TaNi2 (space group I4/mmm), (110) surface, 6.7 Å film
functional: MACE-MPA-0 (machine-learned potential)
surface energy: 1.97 J/m2

Mo2Co2Ni (space group #139), (110) slab, 5.5 Å thick film
functional: DFT-PBEsol
surface energy: 3.02 J/m2

TeO2 (tellurium dioxide) (space group #96), (001) slab, 9.3 Å thick film
functional: PBE+D3
remark: doubtful: it includes the strain energy of another functional's geometry
surface energy: 0.65 J/m2

ZnSiO3 (space group C2/m), (100) surface, 11.8 Å film
functional: DFT-PBE
surface energy: 1.58 J/m2

Pd (palladium), (001) slab, 17.7 Å thick film
functional: EAM (force field)
surface energy: 1.36 J/m2
observed: Pd (fcc, Fm-3m): mean surface energy 2.1 J/m²

corundum vanadium sesquioxide (space group #167), (0001) slab, 7.1 Å thick film
functional: DFT (LDA)
remark: doubtful: it includes the strain energy of another functional's geometry
surface energy: 2.30 J/m2

NaCl (sodium chloride), (001) slab, 5.6 Å thick film
functional: DFT-PBE
surface energy: 0.14 J/m2
observed: surface energy 0.3 J/m² ((001) face, extrapolated to 0 K, cleavage or contact angle)

rock-salt vanadium carbide (space group #225), (001) slab, 10.3 Å thick film
functional: DFT-r2SCAN
remark: doubtful: it includes the strain energy of another functional's geometry
surface energy: 1.32 J/m2
observed: VC (Fm-3m): mean surface energy 1.35 J/m²

FeB-type titanium monosilicide, (001) slab, 7.4 Å thick film
functional: SevenNet-0 (machine-learned potential)
surface energy: 2.02 J/m2

MgSnN2 (magnesium tin nitride) (space group #187), (11-20) slab, 5.6 Å thick film
functional: SevenNet-0 (machine-learned potential)
surface energy: 1.18 J/m2

wurtzite InAs (space group P63mc), (10-10) surface, 3.7 Å film
functional: PET-OMAD-S (machine-learned potential)
surface energy: 0.43 J/m2
observed: InAs (F-43m): surface energy 0.43 J/m² (single crystal, (110) face, indentation)

HgZnSSe (space group #156), (11-20) slab, 8.1 Å thick film
functional: rSCAN
remark: doubtful: it includes the strain energy of another functional's geometry
surface energy: 0.20 J/m2

Ga4AlAs5 (space group Imm2), (100) surface, 4.0 Å film
functional: DFT-PBEsol
surface energy: 0.59 J/m2

TiIrO4 (space group #65), (010) slab, 12.9 Å thick film
functional: revPBE
remark: doubtful: it includes the strain energy of another functional's geometry
surface energy: 0.66 J/m2

MnNbAs2 (space group #164), (10-10) slab, 6.2 Å thick film
functional: PET-OMat-S (machine-learned potential)
surface energy: 0.92 J/m2

TiGeSi (space group #43), (010) slab, 10.7 Å thick film
functional: DFT (LDA)
surface energy: 2.05 J/m2

PdNiSi (space group #189), (10-10) slab, 21.3 Å thick film
functional: DFT-PBEsol
remark: doubtful: it includes the strain energy of another functional's geometry
surface energy: 2.17 J/m2

Co (cobalt) (space group #225), (111) slab, 10.0 Å thick film
functional: DFT-PBEsol
surface energy: 2.48 J/m2
observed: Co (Fm-3m): mean surface energy 1.95 J/m² (solid-vapour, near melting point)

B31 manganese phosphide, (001) slab, 8.8 Å thick film
functional: DFT (LDA)
remark: doubtful: it includes the strain energy of another functional's geometry
surface energy: 2.49 J/m2

hexagonal close-packed platinum, (10-10) slab, 12.0 Å thick film
functional: MEAM (force field)
surface energy: 1.66 J/m2
observed: Pt (Fm-3m): mean surface energy 2.28 J/m² (at the melting point)

PtNi2Al3 (space group Cmmm), (100) surface, 8.3 Å film
functional: DFT-PBEsol
surface energy: 1.56 J/m2

B31 nickel monosilicide, (100) slab, 13.0 Å thick film
functional: DFT (LDA)
remark: doubtful: it includes the strain energy of another functional's geometry
surface energy: 2.60 J/m2

rutile tin dioxide, (100) slab, 11.9 Å thick film
functional: DFT (LDA)
remark: doubtful: it includes the strain energy of another functional's geometry
surface energy: 1.54 J/m2

AgAlTe2 (silver aluminum telluride) (space group #166), (11-20) slab, 4.1 Å thick film
functional: DFT-PBE
surface energy: 0.00 J/m2